{"compound": "GeH2(NH2) + H channel of gas-phase GeH3(NH2) dissociation", "method": "r²SCAN-D4//ωB97X-D3(BJ)", "remark": "not checked against measurements", "energy required to break the bond at T = 0 K [eV]": 3.27}
{"compound": "gas-phase dissociation AlH(SiMe3) → AlH + SiMe3", "method": "PBE0-D3(BJ)//ωB97X-D3(BJ)", "remark": "not checked against measurements", "energy required to break the bond at T = 0 K [eV]": 1.64}
{"compound": "YCl2(AsH3) + Cl channel of gas-phase YCl3(AsH3) dissociation", "method": "ωB97M-V//ωB97X-D3(BJ)", "remark": "not checked against measurements", "energy required to break the bond at T = 0 K [eV]": 5.75}
{"compound": "the gas-phase dissociation Cu(NH2) → Cu + NH2", "method": "ωB97M-V//ωB97X-D3(BJ)", "remark": "not checked against measurements", "energy required to break the bond at T = 0 K [eV]": 2.57}
{"compound": "the gas-phase dissociation RhCl2Br → RhCl2 + Br", "method": "PBE0-D3(BJ)//ωB97X-D3(BJ)", "remark": "not checked against measurements; a ground state's spin is unsure", "energy required to break the bond at T = 0 K [eV]": 1.58}
{"compound": "PF3 + O channel of gas-phase POF3 dissociation", "method": "PBE0-D3(BJ)//ωB97X-D3(BJ)", "remark": "not checked against measurements", "energy required to break the bond at T = 0 K [eV]": 5.48}
{"compound": "gas-phase dissociation AlMe(NCO) → AlMe + NCO", "method": "B2GP-PLYP-D3(BJ)//ωB97X-D3(BJ)", "remark": "not checked against measurements", "energy required to break the bond at T = 0 K [eV]": 3.92}
{"compound": "gas-phase dissociation AlMe2(AsH3) → AlMe(AsH3) + CH3", "method": "r²SCAN-D4//ωB97X-D3(BJ)", "remark": "not checked against measurements", "energy required to break the bond at T = 0 K [eV]": 2.26}
{"compound": "dissociation of gaseous CoF(CO)2 into CoF(CO) and CO", "method": "CCSD(T)//ωB97X-D3(BJ)", "remark": "not checked against measurements", "energy required to break the bond at T = 0 K [eV]": 0.86}
{"compound": "gas-phase dissociation NiH(acac) → NiH + acac", "system": "acac: acetylacetonato", "method": "PBE0-D3(BJ)//ωB97X-D3(BJ)", "remark": "not checked against measurements", "energy required to break the bond at T = 0 K [eV]": 3.55}
{"compound": "dissociation of gaseous Ir(CO)(PH3) into Ir(PH3) and CO", "method": "B2GP-PLYP-D3(BJ)//ωB97X-D3(BJ)", "remark": "not checked against measurements", "energy required to break the bond at T = 0 K [eV]": 2.50}
{"compound": "the gas-phase dissociation SiH2(SiMe3) → SiH(SiMe3) + H", "method": "PBE0-D3(BJ)//ωB97X-D3(BJ)", "remark": "not checked against measurements", "energy required to break the bond at T = 0 K [eV]": 3.21}
{"compound": "SiBrI2 + Br channel of gas-phase SiBr2I2 dissociation", "method": "B2GP-PLYP-D3(BJ)//ωB97X-D3(BJ)", "remark": "not checked against measurements", "energy required to break the bond at T = 0 K [eV]": 3.59}
{"compound": "the gas-phase dissociation Ru(Me-amd)2 → Ru(Me-amd) + Me-amd", "system": "Me-amd: N,N'-dimethylacetamidinato", "method": "ωB97M-V//ωB97X-D3(BJ)", "remark": "not checked against measurements; a ground state's spin is unsure", "energy required to break the bond at T = 0 K [eV]": 4.43}
{"compound": "the gas-phase dissociation Zn(iPr)2 → Zn(iPr) + iPr", "method": "r²SCAN-D4//ωB97X-D3(BJ)", "remark": "not checked against measurements", "energy required to break the bond at T = 0 K [eV]": 2.25}
{"compound": "BF2 + I channel of gas-phase BF2I dissociation", "method": "CCSD(T)//ωB97X-D3(BJ)", "remark": "not checked against measurements", "energy required to break the bond at T = 0 K [eV]": 3.47}
{"compound": "CF3CF2CH2 + H channel of gas-phase CF3CF2CH3 dissociation", "system": "parent molecule: 1,1,1,2,2-pentafluoropropane", "method": "CCSD(T)//ωB97X-D3(BJ)", "remark": "not checked against measurements", "energy required to break the bond at T = 0 K [eV]": 4.47}
{"compound": "the gas-phase dissociation Al(iPr)2 → Al(iPr) + iPr", "method": "ωB97M-V//ωB97X-D3(BJ)", "remark": "not checked against measurements", "energy required to break the bond at T = 0 K [eV]": 1.34}
{"compound": "gas-phase dissociation (SiMe2OMe)2O → CH3Si(O)(CH3)OCH3 + SiMe2(OMe)", "system": "parent molecule: 1,3-dimethoxytetramethyldisiloxane", "method": "r²SCAN-D4//ωB97X-D3(BJ)", "remark": "not checked against measurements", "energy required to break the bond at T = 0 K [eV]": 5.72}
{"compound": "PO + Cl channel of gas-phase POCl dissociation", "method": "ωB97M-V//ωB97X-D3(BJ)", "remark": "not checked against measurements", "energy required to break the bond at T = 0 K [eV]": 3.82}
{"compound": "dissociation of gaseous AlH(PH3) into AlH and PH3", "method": "CCSD(T)//ωB97X-D3(BJ)", "remark": "not checked against measurements", "energy required to break the bond at T = 0 K [eV]": 0.21}
{"compound": "gas-phase dissociation WO2Me2 → W(O)Me2 + O", "method": "B2GP-PLYP-D3(BJ)//ωB97X-D3(BJ)", "remark": "not checked against measurements; a ground state's spin is unsure", "energy required to break the bond at T = 0 K [eV]": 7.93}
{"compound": "CO + N channel of gas-phase NCO dissociation", "system": "parent molecule: the neutral radical of the isocyanato ligand", "method": "ωB97M-V//ωB97X-D3(BJ)", "remark": "not checked against measurements", "energy required to break the bond at T = 0 K [eV]": 2.50}
{"compound": "gas-phase dissociation SnMe3(OPh) → SnMe3 + OPh", "method": "PBE0-D3(BJ)//ωB97X-D3(BJ)", "remark": "not checked against measurements", "energy required to break the bond at T = 0 K [eV]": 2.82}